Calculated properties

At the DFT-r2SCAN level, a (112)-oriented surface of Zn$_4$PS$_2$Br in I$\bar{4}$2m, no. 121 shows a γ$_{surf}$ of 0.5 J/m2.